First-principles data

[LAK] Nb3Sb [#131], (001) biaxial strain, ε∥ = -1.6% (remark: doubtful): density of states within about 0.4 eV of the Fermi level = 0.475 states/eV per atom
[PBEsol] TiGeSi(100) surface [#43], d_slab = 3.7 Å: mean distance to the nearest neighbour = 2.485 Å, distance between the film's outermost nuclei = 2.783 Å, shortest distance between two atoms = 2.457 Å
[LDA] rock-salt cesium chloride(110) surface, d_slab = 12.2 Å: electron affinity = 1.65 eV
[PBE+D3(BJ)] trigonal antimony triiodide, two-dimensional crystal, layer number N = 1: mean electron effective mass = 0.36 m_e